DFT results

## the reaction Al(hfac)(CH3)* → Al(CH3)* + hfac* on Rh(100), hfac: hexafluoroacetylacetonate
harmonic transition-state theory on optB88-vdW//rev-vdW-DF2 results
remark: the same calculation in rev-vdW-DF2 missed its lab check on barriers
log₁₀ of the forward rate constant kf (s⁻¹) at 200 °C: 1.5
log₁₀ of the forward rate constant kf (s⁻¹) at 300 °C: 3.6
log₁₀ of the forward rate constant kf (s⁻¹) at 400 °C: 5.1
log10 of the reverse rate constant in s⁻¹ at 300 °C, per site at unit coverages: 8.7

## (CH3)2NNH2* dissociation to N(CH3)2* + NH2* on Ir(111) with 3.1 acac/nm² preadsorbed, 1.61 nm² cell, acac: acetylacetonate
harmonic transition-state theory on optB88-vdW//rev-vdW-DF2 results
remark: the same calculation in rev-vdW-DF2 missed its lab check on clean surfaces' barriers; the layer has a lower arrangement that the search missed; the layer rearranges into a higher form than its reference, and a lower one may exist; the search may have missed a lower arrangement of the layer; may be too fast, as any rise to the separated fragments isn't counted
log₁₀ of the forward rate constant kf (s⁻¹) at 200 °C: 6.3
log₁₀ of the forward rate constant kf (s⁻¹) at 300 °C: 7.0
log₁₀ of the forward rate constant kf (s⁻¹) at 400 °C: 7.5